Computed values

Q: What does PET-OMat-S (machine-learned potential) give for Zn3Cd2S3Se2 (space group Cm, no. 8)?
A: The energy of formation is -0.7 eV per atom.